Calculated properties

HSE06 run on baddeleyite-type hafnium oxide, Mn replacing Hf, charge +1, spin 2, about C1 symmetry, nucleus: Mn with 6 O at 1.84 to 2.07 Å, part of the defect and with the most spin (remark: transition-metal guests' couplings missed their lab check; the ground state is unsure; the orbital term is left out, and may be large) finished: ⁵⁵Mn principal hyperfine coupling constant of smallest magnitude = -90.0 MHz, manganese-55 hyperfine tensor eigenvalue with the second-largest absolute value = -97.5 MHz, largest-magnitude principal value of the ⁵⁵Mn hyperfine tensor = -99.6 MHz, core-polarization contribution to the ⁵⁵Mn isotropic hyperfine constant = -196 MHz